Computed values

At the r2SCAN+rVV10 level, one Cr atom on free-standing pristine graphene (where it lands) shows a Bader charge of Cr of 0.28 e, a Hirshfeld moment of Cr of 5.40 μB, a net spin moment of 6 μB and a shortest Cr-C distance of 2.43 Å.